Calculated properties

Calculations on Ar_i in ordered Hf0.5Zr0.5O2 in P2_1, monoclinic (atomically ordered alloy) with HSE06 hybrid DFT (remark: the guest may have taken a host atom's site; this charge state isn't settled) yield a nearest-neighbor Ar-Hf distance (charge state +2) of 2.44 Å.